According to r²SCAN, ZrPdCuIn in P4/nmm (remark: doubtful) has a total energy with respect to the F4̄3m-ordered phase of 2.106 meV per atom.
According to PBEsol, CaLaAuGa in P4/nmm (remark: doubtful) has a total energy with respect to the F4̄3m-ordered phase of 39.14 meV per atom.
According to r²SCAN, TiCoNiAl in P4/nmm (remark: doubtful: it includes the strain energy of another functional's geometry) has a total energy with respect to the F4̄3m-ordered phase of 138.9 meV per atom.
According to MS2, MgIrAgIn in P-43m (remark: doubtful: it includes the strain energy of another functional's geometry) has a total energy with respect to the F4̄3m-ordered phase of -8.957 meV per atom.